DFT results

We ran DFT-HSE06 on Mg2MoWSe8 in P2 (remark: doubtful: it includes the strain energy of another functional's geometry) and found that its formation energy per atom is -0.45 eV/atom.